DFT results

Crystal, Space group, System, Method, Result
trigonal Sr3NbAl2O9, "P-3m1, No. 164", -, HSE12s, DOS within ~0.4 eV of EF 0.298 states/eV per atom; modulus of rigidity (Hill average) 99.02 GPa; VRH-averaged elastic modulus E 252.2 GPa; stiffness matrix element C11 320.4 GPa; stiffness matrix element C12 131.1 GPa; stiffness matrix element C13 103.6 GPa
SrAgVTe3, P21/m, "neutral V-on-Ag antisite, 24-atom cell", HSE06, DOS within ~0.4 eV of EF 0.033 states/eV per atom; spin polarization around the Fermi energy 88.25 %; M_tot per cell 12 μ_B; maximum site-projected spin moment 2.700 μ_B